First-principles data

Task: estimate the DFT-HSE06 result for arsenic substituting for magnesium in ordered Mg0.75Cd0.25Te [P-43m, #215] (chemically ordered alloy) (remark: this charge state isn't settled).
Answer: As–Te nearest-neighbour bond length for charge +2 2.71 angstrom and off-center displacement of As (charge state +2) 0.01 angstrom

Q: What does DFT-HSE06 give for arsenic substituting for antimony in BiSbTe3 [P2/m, #10] (chemically ordered alloy)?
A: The As–Te nearest-neighbour bond length for charge 0 is 2.74 angstrom and the off-center displacement of As (charge state 0) is 0.03 angstrom.